Computed values

* Au2Cu13 (P-1): PET-OMAD-S (machine-learned potential) lowest optical phonon at the zone centre (negative if imaginary) 79.39 cm⁻¹
* FrRb2TaTe4 (I-42m): DFT-PBEsol lowest optical phonon at the zone centre (negative if imaginary) 28.63 cm⁻¹
* IrTiV2 (Ama2): DFT-PBEsol lowest optical phonon at the zone centre (negative if imaginary) 134.1 cm⁻¹
* NbRu3TaTi (P4mm): PET-MAD-S 1.6 (machine-learned potential) lowest optical phonon at the zone centre (negative if imaginary) 78.59 cm⁻¹
* AlIrMgZr (F-43m): DFT-PBEsol lowest optical phonon at the zone centre (negative if imaginary) 150.8 cm⁻¹, mean electronic relative permittivity 19.24, long-wavelength refractive index (mean over directions) 4.387, birefringence (extraordinary less ordinary index) 0.000
* Mo5V4 (C2/m): DFT-PBEsol lowest optical phonon at the zone centre (negative if imaginary) 145.8 cm⁻¹
* Ge2HfNi3 (P63/mmc): DFT-PBEsol lowest optical phonon at the zone centre (negative if imaginary) 59.77 cm⁻¹
* CuMgP (P63mc): PET-MAD-S 1.6+D3(BJ) (machine-learned potential) lowest optical phonon at the zone centre (negative if imaginary) 128.3 cm⁻¹
* CHfN2Nb3 (Imm2): MACE-MPA-0 (machine-learned potential) lowest optical phonon at the zone centre (negative if imaginary) 107.2 cm⁻¹
* AlPd5Zn4 (P4/mmm): DFT-PBEsol lowest optical phonon at the zone centre (negative if imaginary) 63.03 cm⁻¹
* TiTaC (P3m1): PET-OMat-S (machine-learned potential) lowest optical phonon at the zone centre (negative if imaginary) 189.8 cm⁻¹
* Mo2Si3C5 (Imm2): DFT-PBEsol lowest optical phonon at the zone centre (negative if imaginary) 112.3 cm⁻¹